Computed values

PET-MAD-S 1.6 (machine-learned potential) run on CdZn₄Se₅ (I4̄m2), [110]–[001] shear strain: +0.75% finished: energy relative to the unstrained structure = 0.151 meV atom⁻¹, shearing stress (τ) = 0.254 GPa
MACE-MPA-0 (machine-learned potential) run on Co₃Ag₂Cu (P3m1) finished: bulk modulus = 127 GPa
r2SCAN meta-GGA run on B1 carborundum (remark: doubtful: it includes the strain energy of another functional's geometry) finished: E − E(R3m) = 835.6 meV atom⁻¹
r2SCAN meta-GGA run on TiAs (Fm-3m), -1.5% biaxial strain in the (001) plane finished: D(E) averaged from about 0.2 eV below to about 0.2 eV above E_F = 0.734 states/eV per atom, mean Fermi speed = 4.645 10⁵ m/s, energy relative to the unstrained structure = 8.716 meV atom⁻¹, mean in-plane stress (negative in compression) = -5.246 GPa
GGA-PBEsol run on CaCdCl₄, 2D sheet, with the lattice vectors of CaZnCl₄ finished: lowest ω_opt(Γ) (< 0 if imaginary) = 53.73 cm-1
DFT-LDA run on Sn2Cd2SSe3 (Pm), at 2 GPa finished: D(E) averaged from about 0.2 eV below to about 0.2 eV above E_F = 0.125 states/eV per atom
GGA-PBE run on SnSi₇C₈ (Pm) finished: theoretical minimum direct energy gap = 1.583 eV
PET-OMAD-S (machine-learned potential) run on Ru (Fm-3m) finished: elastic-constant Debye temperature T_D = 561.8 K; vs expt.: Ru (hexagonal, P63/mmc): Debye temperature = 600 K